Calculated properties

Within binary-encounter-Bethe (BEB) theory on G0W0 levels//ωB97X-D3(BJ), gaseous Rh(Me-amd)(C2H4)2 (name: (N,N'-dimethylacetamidinato)bis(ethylene)rhodium) (remark: not checked against measurements) is found to have an electron-impact total ionization cross section (TICS) at 8 eV of 0.231 Å², an electron-impact total ionization cross section (TICS) at 10 eV of 1.69 Å², an electron-impact total ionization cross section (TICS) at 12 eV of 3.71 Å², an electron-impact total ionization cross section (TICS) at 15 eV of 7.64 Å², an electron-impact total ionization cross section (TICS) at 20 eV of 15.3 Å² and an electron-impact total ionization cross section (TICS) at 30 eV of 26.1 Å². diffusion of the pair of substitutional S and a vacancy on Si sites in bulk MnP-type NiSi was studied in DFT (PBEsol) (remark: not checked against measurements), where its E_m equals 1.56 eV. A pair made of a Ti atom occupying a Hf lattice site and a Lu atom occupying a Hf lattice site in monoclinic hafnium(IV) oxide (charge +1, spin 1, about C1 symmetry, nucleus: O with 2 Hf at 2.13 to 2.21 Å and 1 Lu at 2.30 Å, 5.09 Å from the atom with the most spin) was studied in HSE06 hybrid DFT, where its principal component of A(¹⁷O) with the smallest absolute value equals 36.5 MHz, its ¹⁷O principal hyperfine coupling constant (middle by magnitude) equals 37.1 MHz, its ¹⁷O principal hyperfine coupling constant (largest in magnitude) equals -142 MHz and its core correction A_1c to the ¹⁷O Fermi-contact hyperfine coupling equals 50.7 MHz. An O atom (bonded to 4 In; 3.52 Å from the defect) at an O vacancy holding two H (charge 0; as two H on metals; the missing O was bonded to 4 In; nearest metals In at 1.7 Å, In at 2.4 Å, In at 2.4 Å, In at 2.8 Å and Zn at 3.7 Å) in amorphous In-Zn mixed oxide with a molar In-to-Zn ratio of 2:1 was studied in LAK on r2SCAN geometries (remark: such values missed their lab check; a learned potential made the glass; includes a lasting rearrangement of the glass), where its ¹⁷O quadrupole coupling constant (C_Q) equals -2.13 MHz. Within ωB97M-V//ωB97X-D3(BJ), the gas-phase ion-pair formation e⁻ + AlMe2(NMe2) → AlMe2⁻ + NMe2⁺ (rearranged) + e⁻ (remark: not checked against measurements) is found to have a thermochemical threshold E_th(0 K) of 8.97 eV. Within HSE06 on r2SCAN geometries, an O atom (bonded to 1 In and 3 Ga; to 1 In and 2 Ga without the defect; 3.21 Å from the defect) at an O vacancy (charge +2; the missing O was bonded to 3 Ga; nearest metals Ga at 1.6 Å, Ga at 2.4 Å, Ga at 3.1 Å, In at 3.3 Å and Ga at 3.6 Å) in amorphous In-Ga mixed oxide with a molar In-to-Ga ratio of 1:5 (remark: such values missed their lab check; a learned potential made the glass; includes a lasting rearrangement of the glass) is found to have a ¹⁷O quadrupole coupling constant (C_Q) of 2.72 MHz. Sn at an interstitial site in magnesium monoxide (most stable configuration on the diffusion path) was studied in HSE06 hybrid DFT (remark: not checked against measurements), where its algebraically smallest eigenvalue of P_ij, the elastic dipole tensor, in the +4 charge state with E_F at the valence-band edge (positive if the crystal expands) equals 37.2 eV, its elastic dipole P_mid (intermediate eigenvalue, positive for outward expansion of the crystal), charge +4, E_F = VBM equals 37.3 eV and its largest eigenvalue of the defect force-dipole tensor at charge +4, with the Fermi level at the valence band edge (positive when the defect expands the lattice) equals 39.7 eV. vacant Ga site near the interface of pseudomorphic Al0.5Ga0.5N on GaN(0001) (depth 1.0 Å in GaN, interface 1 = Ga-polar (0001) GaN meeting Al0.5Ga0.5N, 4 N nearest neighbours) was studied in HSE06 hybrid DFT (remark: one site in one model; this method missed its lab check), where its Hubbard U of the defect level, U_eff, with q = -1 as the middle charge state equals 0.44 eV and its Hubbard U of the defect level, U_eff, with q = -2 as the middle charge state equals 0.41 eV. Within HSE06 hybrid DFT, an O vacancy near the o-HfO2(100)/a-SiO2 interface (layer: amorphous SiO2, distance from interface 1: 0.6 Å, bonded atoms: 1 Hf + 1 Si) (remark: one site in one model; a metastable level; this method missed its lab check; includes rebonding) is found to have a Franck–Condon level for the -1 → 0 charge change, measured up from the VBM of orthorhombic HfO2 of 3.31 eV, an E(q = 0, geometry of q = -1) − E(q = 0, relaxed geometry) of 2.32 eV and a mass-weighted atomic displacement on charge capture or emission, ΔQ (0/-1) of 9.0 amu^½ Å. Within r2SCAN on r2SCAN+rVV10 geometries, a surface Rh atom (bonded to H and 9 Rh; level with the adsorbate-free surface's top heavy atom) beside the adsorbed product of the step Pt(MeCp)Me3 → Pt(MeCp)Me2* + Me* on bare Rh(111) surface (adsorption density 1.01 nm⁻²) (remark: the product may have lower forms) is found to have an atoms-in-molecules (AIM) charge on Rh in the ground state of 0.00 e and a QTAIM charge of Rh in the presence of the core hole, including the hole's charge of -0.11 e. Within DD-PBE0, a single F-for-O substitution in an amorphous oxide with cation composition In:Ga:Zn = 2:1:2 (on the oxygen site formerly bound to gallium at 1.94 Å, zinc at 1.98 and 1.99 Å and indium at 2.22 Å) (remark: a learned potential made the glass; not checked against measurements; one site in one model) is found to have a Fermi level, counted upwards from the conduction band minimum, at which the ion takes two electrons and parts into a neutral O vacancy and a distant ion (charge +1) of 0.63 eV. Within r2SCAN+rVV10, the etch step (*O)3SiF + COF2(g) → (*O)2SiF2 + *OCOF (COF2 breaking the Si-O back bond) on a-SiO2 with 4.1 F atoms/nm² (Si site with initial bond lengths Si-F 1.56 Å and Si-O 1.61, 1.62, 1.64 Å, breaking the 1.64 Å bond, 1.45 nm² cell) (remark: one patch of a glass that a learned potential made; one site of one small amorphous model; the surface is metastable, as it has a lower form; charges from the smooth valence density) is found to have a transition-state Bader charge summed over all atoms of the incoming gas of -0.29 e and a net charge of the gas-derived atoms from Bader analysis of the adsorbed product state of -0.29 e.